DFT results

With r²SCAN, we obtain for tetragonal Be6Al6C3Se5S4 (space group P-4m2, no. 115) an enthalpy of formation of -0.81 eV/atom.
With r²SCAN, we obtain for hexagonal TcSi (space group P-6m2, no. 187) an enthalpy of formation of -0.49 eV/atom.